| Formula | Symmetry | Case | Method | Mean outward shift of the defect site's first shell of neighbours [Å] | Largest shift of a host atom [Å] |
|---|---|---|---|---|---|
| Ag2SnSb | P21/m | neutral missing Ag atom (site 2 of 2), 32-atom cell | DFT (r2SCAN) | -0.094 | 0.278 |